Calculated properties

Compound	Space group	Case	Method	Remark	Result
pseudomorphic Si0.75Ge0.25(001)-2×1 on the Si lattice (−1.0% strain), with co-adsorbed H on sites surrounding the reaction site	-	reaction Ge2H6(g) → GeH3* + GeH3* (dissociative adsorption; GeH3 goes to the Ge atom and GeH3 to the Si atom) at the two atoms of one dimer (bare Si and bare Ge), surface supercell of 2.36 nm²	ωB97M-V//r2SCAN+rVV10	r2SCAN+rVV10 missed its lab check on barriers; one random arrangement of the alloy	activation barrier from the adsorbed state 1.01 eV; transition state energy with respect to the isolated reactants 0.32 eV; overall energy barrier (largest rise from any state to a later one) 1.01 eV
ZnTe	F-43m, cubic	slip by 1/6[11-2] on the (111) plane, slip between the closely spaced atomic planes (glide set)	HSE06 on r2SCAN geometries	not checked against measurements	γ_usf with in-plane atomic positions held fixed and relaxation along the plane normal 612 mJ/m²; GSFE at full slip (normal relaxation only) 20.1 mJ/m²
pristine (100) surface of TiN	-	reaction InMe3 → C3H8In* + H* (by C-H scission, on the surface's metal atoms; InMe3 = trimethylindium), 10 Pa gas pressure, 1.16 nm² cell	transition-state theory on optB88-vdW//r2SCAN+rVV10	r2SCAN+rVV10 missed its lab check on sticking probabilities; with estimated vibrations	Arrhenius activation energy for reaction from the adsorbed state (250 °C) 1.66 eV; log k (base 10, k in s⁻¹) for the surface reaction from the adsorbed state at 250 °C -3.6; log10(k_rev/s⁻¹) at 250 °C 5.6; log10 of the reaction probability at 250 °C -10.5
α-Sb2Te3	-	Na(Sb), growth conditions chosen to minimise the dopant's formation energy, chemical potentials of -1.77 eV (Na) and -0.28 eV (Sb) referenced to the elements	r2SCAN+rVV10 with HSE06 band edges	an unsure finite-size correction; not checked against measurements	defect formation energy at the valence band maximum (q = -2) 0.20 eV; energy of defect formation with the Fermi level at the gap centre -0.23 eV